Simulation summary

1. Ge2Si3C3Sn2 (space group No. 156): PBEsol unit cell dimension a 3.587 Å, cell parameter along the c axis 14.90 Å
2. BaPbHfZrO6 (space group No. 47): PBEsol unit cell dimension a 4.150 Å, unit-cell edge length b 5.866 Å, cell parameter along the c axis 5.867 Å, crystal density 8.256 g/cc, average nearest-neighbor distance ⟨dNN⟩ 2.241 Å, average distance from Zr to its 6 nearest neighbors 2.082 Å
3. defect chalcopyrite mercury gallium telluride (space group No. 82), Zn substituting for Ga (ZnGa) (site 1 of 2), 1 in 10: PBEsol unit cell dimension a 6.065 Å, cell parameter along the c axis 11.81 Å, ⟨dNN⟩ (dopant site, 4-fold coordination) 2.616 Å, per-atom volume change ΔV/V0 -0.888 %
4. RuSeTe (space group Pmn21): PBE unit cell dimension a 3.933 Å, unit-cell edge length b 5.119 Å, cell parameter along the c axis 6.241 Å, crystal density 8.131 g/cc, average nearest-neighbor distance ⟨dNN⟩ 2.549 Å, shortest interatomic distance 2.526 Å
5. LaYAl2O6 (space group No. 155), Si substituting for Al (SiAl), 1 in 8: PBEsol unit cell dimension a 5.282 Å, cell parameter along the c axis 12.88 Å, ⟨dNN⟩ (dopant site, 6-fold coordination) 1.800 Å, per-atom volume change ΔV/V0 -0.832 %
6. CoNi3Si8 (space group No. 65), Fe substituting for Ni (FeNi) (site 1 of 2), 1 in 6: PBEsol unit cell dimension a 7.556 Å, unit-cell edge length b 10.68 Å, cell parameter along the c axis 3.782 Å, ⟨dNN⟩ (dopant site, 8-fold coordination) 2.285 Å, per-atom volume change ΔV/V0 -0.522 %
7. Mo4Se3Te5 (space group No. 6), In substituting for Mo (InMo) (site 4 of 4), 25% In: PBE+D3(BJ) unit cell dimension a 6.190 Å, unit-cell edge length b 3.383 Å, cell parameter along the c axis 13.43 Å, ⟨dNN⟩ (dopant site, 8-fold coordination) 2.953 Å, per-atom volume change ΔV/V0 4.231 %
8. CoPtSi4 (space group R-3m): PBEsol unit cell dimension a 3.870 Å, cell parameter along the c axis 19.58 Å, crystal density 7.187 g/cc, average nearest-neighbor distance ⟨dNN⟩ 2.319 Å, shortest interatomic distance 2.259 Å
9. CdZnS2 (space group No. 156): PBEsol unit cell dimension a 3.938 Å, cell parameter along the c axis 6.529 Å
10. MgSiN2, (110) film, about 10 Å thick (on the ordered crystal's own axes): PBEsol unit cell dimension a 5.157 Å, unit-cell edge length b 5.157 Å, average nearest-neighbor distance ⟨dNN⟩ 1.799 Å, vertical height h between the lowest and highest atoms 8.534 Å
11. Ru2Ni2Cu (space group No. 12): PBEsol unit cell dimension a 8.569 Å, unit-cell edge length b 2.581 Å, cell parameter along the c axis 6.247 Å, crystal density 10.70 g/cc, average nearest-neighbor distance ⟨dNN⟩ 2.489 Å, β angle of the conventional unit cell 120.6 degrees
12. plumbous bromide (PbBr2) (space group No. 186): rev-vdW-DF2 unit cell dimension a 4.421 Å, cell parameter along the c axis 12.54 Å, crystal density 5.740 g/cc, average nearest-neighbor distance ⟨dNN⟩ 3.058 Å, average spacing between adjacent layers 6.272 Å [measured: PbBr2 (Pnma): density 6.676 g/cm³ (273 K)]